| compound | symmetry | method | ρ_calc [g/cm^3] | energy relative to the most stable decomposition products [meV atom⁻¹] | energy of cohesion [eV per atom] |
|---|---|---|---|---|---|
| Cs4Ni3RhO8 | Amm2 | DFT (r2SCAN) | 4.36 | 53 | 4.06 |